Calculated properties

DFT (PBEsol) predicts that Al<sub>2</sub>GaN<sub>4</sub>Y in #6 has a transverse elastic wave velocity in the polycrystal of 3.770 km/s and an elastic-constant Debye temperature T<sub>D</sub> of 543.8 K.
PET-MAD-S 1.6 (machine-learned potential) gives Zn4Se2STe in Cm a transverse elastic wave velocity in the polycrystal of 2.340 km/s and an elastic-constant Debye temperature T<sub>D</sub> of 272.1 K.